Simulation summary

AM05 predicts that Mn3CuAu2Sn2 (Amm2) (remark: doubtful: it includes the strain energy of another functional's geometry) has a formation energy referenced to the Amm2 phases of Mn3Cu3Sn2 and Mn3Au3Sn2 of -1.393 meV/atom.